We ran PBEsol+D3(BJ) on GaBAs$_{2}$ (11-20) (space group No. 156) (11.0 Å film) (remark: doubtful: it includes the strain energy of another functional's geometry) and found that its γ$_{surf}$ is 0.74 J m⁻².
We ran DFT-r2SCAN on AuSn (0 0 1) (space group No. 62) (8.3 Å film) and found that its γ$_{surf}$ is 0.49 J m⁻².
When Fe$_{3}$CoNi$_{3}$ (11-20) (space group No. 160) (3.7 Å film) is calculated with MACE-MPA-0 (machine-learned potential), the γ$_{surf}$ is 2.25 J m⁻².
When the (11-20) surface of VCu2 (space group P6/mmm) (8.3 Å film) is calculated with DFT-r2SCAN, the γ$_{surf}$ is 2.44 J m⁻².
When the (100) surface of Sc2Pd2Sn (space group P4/mbm) (15.0 Å film) is calculated with PET-OMAD-S (machine-learned potential), the γ$_{surf}$ is 1.38 J m⁻².
When CaIrGa$_{4}$ (0 0 1) (space group No. 51) (13.8 Å film) is calculated with HISS (remark: doubtful: it includes the strain energy of another functional's geometry), the γ$_{surf}$ is 1.14 J m⁻².
We ran PET-OMAD-S (machine-learned potential) on Ag$_{4}$Zn$_{2}$Ga$_{5}$ (0 0 1) (space group No. 12) (12.6 Å film) and found that its γ$_{surf}$ is 0.89 J m⁻².
We ran DFT-PBEsol on AgCu$_{4}$Al$_{2}$ (1 0 0) (space group No. 139) (6.0 Å film) (remark: doubtful: the cells may differ in a second way, such as a distortion that only some of them made, so their differences needn't come from the stated change) and found that its γ$_{surf}$ is 1.71 J m⁻².
We ran DFT-r2SCAN on ordered K$_{0.2}$Na$_{0.8}$I (1 0 0) (space group No. 139) (9.3 Å film) and found that its γ$_{surf}$ is 0.20 J m⁻².
When the (110) surface of HfTiAg2 (space group P4mm) (4.7 Å film) is calculated with DFT-HSE06 (remark: doubtful: it includes the strain energy of another functional's geometry), the γ$_{surf}$ is 1.63 J m⁻².
When BaSr$_{2}$Mg$_{2}$In$_{2}$ (11-20) (space group No. 166) (13.0 Å film) is calculated with PET-MAD-S 1.6 (machine-learned potential), the γ$_{surf}$ is 0.63 J m⁻².
When CoPt (10-10) (space group No. 164) (9.2 Å film) is calculated with MACE-MPA-0 (machine-learned potential), the γ$_{surf}$ is 1.73 J m⁻².
We ran DFT-PBEsol on the (10-10) surface of NiWP2 (space group P63/mmc) (5.7 Å film) and found that its γ$_{surf}$ is 2.01 J m⁻².
We ran DFT-HSE06 on YAgSe$_{2}$ (0 0 1) (space group No. 113) (12.8 Å film) and found that its γ$_{surf}$ is 0.44 J m⁻².
When the (110) surface of Pd3AuZn4 (space group P4/mmm) (6.1 Å film) is calculated with DFT-r2SCAN, the γ$_{surf}$ is 1.30 J m⁻².
When the (100) surface of ZrTiZnGa (space group I-4m2) (6.2 Å film) is calculated with r2SCAN+D3(BJ)-ATM, the γ$_{surf}$ is 1.90 J m⁻².
When CoMnS$_{3}$ (0 1 0) (space group No. 11) (9.8 Å film) is calculated with DFT (LDA) (remark: doubtful: it includes the strain energy of another functional's geometry), the γ$_{surf}$ is 0.98 J m⁻².
When CrB-type zirconium monosilicide (1 0 0) (7.5 Å film) is calculated with AM05 (remark: doubtful: it includes the strain energy of another functional's geometry), the γ$_{surf}$ is 2.59 J m⁻².
When Sc$_{3}$Ir$_{2}$Co (10-10) (space group No. 164) (11.6 Å film) is calculated with DFT-PBEsol, the γ$_{surf}$ is 2.20 J m⁻².
When the (1 0 0) face of SrS$_{3}$ (strontium trisulfide) (space group No. 41) (13.5 Å film) is calculated with MS-B86bl, the γ$_{surf}$ is 0.20 J m⁻².
We ran DFT-PBEsol on NbCrN (1 1 0) (space group No. 129) (6.4 Å film) and found that its γ$_{surf}$ is 2.35 J m⁻².
When RbAlPH (11-20) (space group No. 186) (9.9 Å film) is calculated with PET-OMat-S (machine-learned potential), the γ$_{surf}$ is 0.42 J m⁻².
We ran r2SCAN+SOC on Ga$_{4}$BAs$_{3}$Sb$_{2}$ (11-20) (space group No. 160) (6.0 Å film) and found that its γ$_{surf}$ is 0.69 J m⁻².
When Ca$_{3}$Sn (10-10) (space group No. 194) (12.3 Å film) is calculated with DFT-HSE06 (remark: doubtful: it includes the strain energy of another functional's geometry), the γ$_{surf}$ is 0.68 J m⁻².